Simulation summary

rev-vdW-DF2 gives the reaction C6H6* → cyclo[CCHCHCHCHCH]* + H* on Ru(0001) (remark: this method missed its lab check) a reaction barrier measured from the adsorbed reactant of 0.84 eV and a transition-state energy referenced to the vapor-phase reactant of -1.61 eV.